gas-phase ion-pair formation e⁻ + Hf(OMe)4(py) → Hf(OMe)3(py)⁺ + OCH3⁻ + e⁻, py: pyridine | PBE0-D3(BJ)//ωB97X-D3(BJ) (remark: not checked against measurements) | thermochemical threshold energy at 0 K 7.26 eV
the gas-phase dissociative electron attachment e⁻ + AsCl2(NEt2) → AsCl2 + NEt2⁻ | CCSD(T)//ωB97X-D3(BJ) (remark: not checked against measurements) | thermochemical threshold energy at 0 K 1.90 eV